The etch step (*O)3Si(OH) + HF(g) + HF(g) → (*O)3SiF + HF(g) + H2O(g) (HF replacing OH, with a second HF as the proton's relay) on SiO2 (amorphous, free surface OH: 1.4 nm⁻²) (at the Si that starts bonded to O at 1.62, O at 1.64, O at 1.64 and O at 1.66 Å, whose 1.62 Å bond breaks, 1.45 nm² cell) was studied in rev-vdW-DF2//r2SCAN+rVV10 (remark: not checked against measurements; one patch of a glass that a learned potential made; one site of one small amorphous model; the surface is metastable, as it has a lower form), where its simultaneous adsorption energy of both reactant molecules (below zero when bound) equals -0.91 eV.
Within rev-vdW-DF2//r2SCAN+rVV10, the etch step (*Si)(*SiH)2SiF + HF(g) + HF(g) → (*Si)(*SiH)SiF2 + *SiH2 + HF(g) (HF breaking the Si-Si chain bond, with a second HF as the proton's relay) on H-Si(110) surface with each top Si atom singly terminated (1.25 nm² cell) (remark: not checked against measurements) is found to have a simultaneous adsorption energy of both reactant molecules (below zero when bound) of -0.68 eV, a ΔE (separated reactants → separated products) of -0.27 eV, a reaction energy from separated reactants to adsorbed products of -0.52 eV and a desorption energy of the gas-phase product of 0.25 eV.